Computed values

Within r²SCAN, Mo6Ti9N14 in P63/mcm is found to have a bulk modulus of 310 GPa.

A (010) slab of Ni2HoB2 in C2/c (without spin polarization) was studied in r²SCAN, where its specific surface energy equals 2.17 J/m^2.

TiO3H2 in P21/c was studied in HSE06, where its computed minimum direct energy gap equals 5.08 eV.

Within r²SCAN, TlTi2TaS6 in P-31m is found to have an atomic volume of 24.1 Å^3/atom.

Bi3La2Ba2 in P213 was studied in r2SCAN+rVV10, where its largest atom-resolved magnetic moment equals 0.17 Bohr magnetons, its net magnetization equals 0.04 T, its unsigned degree of spin polarisation at E_F equals 73 % and its energy of the lowest non-ferromagnetic order relative to the ferromagnetic state equals 12 meV per magnetic atom.

Within a learned potential, on slabs that it relaxed and DFT didn't, FeAlO3 in C2/m is found to have a weighted surface energy ⟨γ⟩ from the Wulff construction (slabs optimised with an ML potential, not with DFT) of 1.00 J/m^2, an area fraction of the dominant facet family in the Wulff shape (MLIP-relaxed slabs, no DFT relaxation) of 55 %, a flatness of the Wulff polyhedron based on surface slabs relaxed only with a machine-learned force field of 1.19, an elongation of the Wulff construction from slabs optimized with a machine learning interatomic potential but not with DFT of 1.04 and a sphericity Ψ of the Wulff construction from slabs optimized with a machine-learned interatomic potential and not with DFT of 0.84.

The (10-12) surface of W2As3S4 in P312 was studied in r2SCAN+rVV10 (remark: may be polar), where its specific surface energy equals 0.91 J/m^2.

Sc2BiAc3S6 in Cmc21 was studied in r2SCAN+rVV10, where its magnetization M equals 0.00 μ_B/atom.

Sr6Ge2OS in P21/c was studied in r²SCAN, where its atomic volume equals 29.7 Å^3/atom.

Within r²SCAN, an interstitial Ag atom (Ag_i) in Gd2Ge2O7 in P1 is found to have a binding energy E_b of one inserted Ag atom of -3.70 eV, a V(host + one Ag atom) − V(host) of 22.6 Å^3 and an Ag-induced change in net cell magnetic moment (one atom added) of 1 Bohr magnetons.

Within r2SCAN+rVV10, a (010) slab of InZn2SbTe2 in Imm2 is found to have a specific surface energy of 0.41 J/m^2.

Within r2SCAN+rVV10, the (110) surface of chalcopyrite MgSiAs2 in I-42d is found to have a specific surface energy of 0.85 J/m^2.

Within r²SCAN, Co2NiGe6 in Immm (slab: large) is found to have a r2SCAN-calculated hydrogen adsorption energy ΔE_H of -0.18 eV, a r2SCAN-calculated oxygen adsorption energy ΔE_O of 0.86 eV and an E_ads(H) − E_ads(O) (r2SCAN) of -1.05 eV.

A (001) slab of K2Ge2SiO7 in P-421m was studied in r2SCAN+rVV10, where its E_vac − E_VBM equals 3.91 eV.

Within r2SCAN+rVV10, BiPbAgO2Te in P4/nmm is found to have an elastic shear modulus of 29 GPa and a Young modulus of 74 GPa.

AlSiCN in P3m1 was studied in r2SCAN+rVV10, where its atomic volume equals 10.6 Å^3/atom.

GdLiK2H6 in Fm-3m was studied in r2SCAN+U ΔSCF, scaled to measurement (remark: in a strongly distorted host), where its estimated lowest 4f→5d absorption energy of Ce³⁺ equals 2.30 eV.

Within r²SCAN, Al44GaLaSi14 in P4/m is found to have a magnetization M of 0.00 μ_B/atom.

Ni12Zn6GdNaO32 in Cm was studied in r2SCAN+U (remark: the magnetic order is undecided), where its magnetization M equals 0.13 μ_B/atom.

Within HSE06, CuLiSi2B12 in R3m is found to have a computed minimum direct energy gap of 2.17 eV.

InLiO2 in Fd-3m was studied in r2SCAN+rVV10, where its density ρ equals 5.86 g/cm^3, its energy relative to competing phases equals 29 meV atom⁻¹ and its cohesive energy E_c equals 4.46 eV/atom.

Substitutional Se on the Br site (Se_Br) in AlCuBr4 in Pnma was studied in r2SCAN+rVV10, against HSE06's band edges, where its defect donor level below the conduction band edge equals 3.34 eV, its acceptor ionisation energy (E_A − E_V) equals 1.94 eV, its deepest defect level measured from the nearest band edge equals 1.94 eV and its classical carrier capture barrier ΔE_b equals 1.95 eV.

Within HSE06, MgRbSb in Cmcm is found to have a computed bandgap of 1.57 eV.

Cd3Y2Na2 in I4/mmm was studied in r2SCAN+rVV10, where its magnetization M equals 0.00 μ_B/atom.

W6TaFeSe16 in Amm2 was studied in HSE06, where its computed bandgap equals 0.00 eV.

Within G0W0@HSE06 (with r2SCAN's spin-orbit coupling added), HfSc2MgTe6 in P-31m (start: HSE06) is found to have a min. E_g^dir (G0W0+SOC, HSE06 start) of 1.93 eV and a smallest vertical gap relative to the band gap E_g, both from HSE06-based G₀W₀ with spin-orbit effects included of 0.76 eV.

Within r²SCAN, a (001) slab of Be4Sb2Te3 in P-4m2 is found to have a specific surface energy of 0.55 J/m^2.

NiCaAs in Pnma was studied in r²SCAN, where its bulk modulus equals 88 GPa.

Within r²SCAN, Mg5TeSe4 in R-3m is found to have an atomic volume of 21.6 Å^3/atom.

Within r²SCAN, Lu2ZnSe4 in Pnma is found to have a bulk modulus of 61 GPa.

Ti2CSb in R-3m was studied in r²SCAN, where its ΔH_f equals -0.72 eV/atom.

Fe4MnSb12 in Im-3 was studied in r²SCAN (remark: the magnetic order is undecided), where its largest atom-resolved magnetic moment equals 4.75 Bohr magnetons, its net magnetization equals 0.27 T, its unsigned degree of spin polarisation at E_F equals 79 % and its energy of the lowest non-ferromagnetic order relative to the ferromagnetic state equals 1 meV per magnetic atom.